First-principles data

interface of BaSn0.25Zr0.75O3 with YLuO3, (001) orientation, at the in-plane lattice constant of BaSn0.25Zr0.75O3 by a dielectric-dependent hybrid + spin-orbit coupling (remark: this method failed a lab check: barrier for electrons) -> E_c(second layer) - E_c(first layer) 1.278 eV
interface of Ga0.125Al0.875Sb with Ga0.4375Al0.5625Sb, (110) orientation, at the in-plane lattice constant of GaSb by HSE06 + spin-orbit coupling -> E_c(second layer) - E_c(first layer) -0.047 eV, E_v(first layer) - E_v(second layer) -0.133 eV, computed energy gap of the first layer 1.376 eV, computed energy gap of the second layer 1.196 eV
interface of AlSb with InSb0.1875As0.8125, (001) orientation, at the in-plane lattice constant of InSb0.1875As0.8125 by HSE06 + spin-orbit coupling -> E_c(second layer) - E_c(first layer) -1.412 eV, E_v(first layer) - E_v(second layer) -0.015 eV, computed energy gap of the first layer 1.536 eV, computed energy gap of the second layer 0.109 eV
interface of Y0.5Bi0.5Al0.25Sc0.75O3 with BiGaO3, (001) orientation, at the in-plane lattice constant of Sr0.5Pb0.5GeO3 by a dielectric-dependent hybrid + spin-orbit coupling (remark: this method failed a lab check: barrier for electrons) -> E_c(second layer) - E_c(first layer) -0.724 eV
interface of Ge with In0.25Al0.75As0.25P0.75, (110) orientation, at the in-plane lattice constant of Ge by HSE06 + spin-orbit coupling (remark: this method failed a lab check: barrier for electrons) -> E_c(second layer) - E_c(first layer) -0.018 eV
In0.5Ga0.5As0.75P0.25/Zn0.125Cd0.875S on MgS0.625Se0.375(110) by HSE06 + spin-orbit coupling (remark: this method failed a lab check: barrier for electrons) -> E_c(second layer) - E_c(first layer) -0.193 eV
interface of AgTaO3 with SrGeO3, (001) orientation, at the in-plane lattice constant of SrTiO3 by a dielectric-dependent hybrid + spin-orbit coupling (remark: this method failed a lab check: barrier for electrons) -> E_c(second layer) - E_c(first layer) -1.493 eV
Hg0.125Mg0.875S0.9375Te0.0625/ZnTe on InP(110) by HSE06 + spin-orbit coupling -> E_c(second layer) - E_c(first layer) 0.976 eV, E_v(first layer) - E_v(second layer) -1.655 eV, computed energy gap of the first layer 2.652 eV, computed energy gap of the second layer 1.972 eV
In0.5Al0.0625Ga0.4375As/In0.4375Al0.5625As0.9375Sb0.0625 on InP(001) by HSE06 + spin-orbit coupling -> E_c(second layer) - E_c(first layer) 0.498 eV, E_v(first layer) - E_v(second layer) 0.133 eV, computed energy gap of the first layer 0.742 eV, computed energy gap of the second layer 1.373 eV
interface of AgTaO3 with LaScO3, (001) orientation, at the in-plane lattice constant of PrScO3 by a dielectric-dependent hybrid + spin-orbit coupling (remark: this method failed a lab check: barrier for electrons) -> E_c(second layer) - E_c(first layer) 2.311 eV
interface of CdTe with Mg0.4375Hg0.5625Te, (001) orientation, at the in-plane lattice constant of CdTe by HSE06 + spin-orbit coupling -> E_c(second layer) - E_c(first layer) -0.287 eV, E_v(first layer) - E_v(second layer) -0.012 eV, computed energy gap of the first layer 1.266 eV, computed energy gap of the second layer 0.968 eV
interface of In0.125Al0.875As0.375P0.625 with Al0.6875In0.3125P, (001) orientation, at the in-plane lattice constant of GaAs by HSE06 + spin-orbit coupling -> E_c(second layer) - E_c(first layer) 0.013 eV, E_v(first layer) - E_v(second layer) 0.118 eV, computed energy gap of the first layer 1.955 eV, computed energy gap of the second layer 2.087 eV